Computed values

r²SCAN+rVV10 run on TaWIrNi5 (space group Amm2, No. 38) finished: formation energy per atom = -0.24 eV atom⁻¹
MACE-MPA-0 (machine-learned potential) run on ordered ScHf2.5Zr0.5N4 (space group I4/mmm, No. 139), biaxial ε_∥ = -2%, (110) plane finished: energy difference ΔE with respect to the unstrained lattice = 17.73 meV atom⁻¹, mean in-plane stress (negative in compression) = -12.91 GPa
PBEsol run on Mg5ZnS2Te4 (space group P3m1, No. 156) finished: compression modulus = 43 GPa
PBEsol run on MgRh6Pt (space group C2/m), on the lattice of MgRh6Ni (remark: doubtful: the average over energy may be far from the value at the Fermi level itself, and can even change the other way) finished: N(E) within ~0.2 eV of E_F = 1.119 states/eV per atom
HSE06 run on TiNi3 (space group Pmmn) (remark: doubtful: it includes the strain energy of another functional's geometry) finished: energy relative to the P63/mmc phase = 68.02 meV atom⁻¹
PBEsol run on TaPtNi2 (space group P4/mmm, No. 123) finished: cell volume per atom = 13.2 Å³/atom
MACE-MPA-0 (machine-learned potential) run on Sc2SbS (space group R-3m, No. 166) finished: elastic constant C44 = 63.74 GPa, VRH Poisson's ratio = 0.238, longitudinal wave velocity of the polycrystalline aggregate = 5.210 km s⁻¹, S-wave velocity of the polycrystalline material = 3.056 km s⁻¹, Debye temperature from elastic wave velocities = 364.1 K
PBEsol run on BaAg4Se3 (space group Cmcm, No. 63) finished: formation energy per atom = -0.57 eV atom⁻¹
MACE-MPA-0 (machine-learned potential) run on MnFe2Co4Pt2 (space group P3m1, No. 156), biaxial ε_∥ = -1%, (0001) plane finished: energy difference ΔE with respect to the unstrained lattice = 2.775 meV atom⁻¹, mean in-plane stress (negative in compression) = -3.580 GPa
PBEsol run on InNbO4 (indium orthoniobate) (space group P-1, No. 2) finished: calculated band gap E_g = 2.60 eV
HISS run on K2Li2HfSe4 (space group C2/m, No. 12) (remark: doubtful) finished: reciprocal of the direction-averaged inverse hole effective mass = 0.575 mₑ
vdW-DF-C09 run on K3GaH2F4 (space group C2/m, No. 12) finished: conduction-band effective mass = 1.09 mₑ